Simulation summary

[BLYP+D3] CdGa2O6Si (space group P-3m1, no. 164), neutral Cd antisite on the Ga site (CdGa), 40-atom supercell, elemental reference states (remark: doubtful: it includes the strain energy of another functional's geometry): E_f = 3.59 eV
[sX-LDA] InSnSr2 (100) (space group P2_1/m, no. 11), 18.7 Å thin film (remark: doubtful: it includes the strain energy of another functional's geometry): surface energy per unit area = 0.71 J m-2
[HSE06 hybrid DFT] In5Sc3 (space group Cmmm, no. 65): D(E) averaged from about 0.4 eV below to about 0.4 eV above E_F = 0.457 states/eV per atom
[DFT (PBEsol)] CoFeSi (10-10) (space group P-62m, no. 189), 20.3 Å thin film: magnetization M = 0.92 μ_B/atom